Simulation summary

According to r²SCAN on HSE06 geometries, Pd on Ga's site in zinc-blende GaP (F-43m) (charge 0, spin 3/2, about Td symmetry) (remark: the ground state is unsure) has a net spin on all the Ga atoms of 0.31 electrons, a net spin on all the P atoms of 1.82 electrons and a net spin on all the Pd atoms of 0.87 electrons.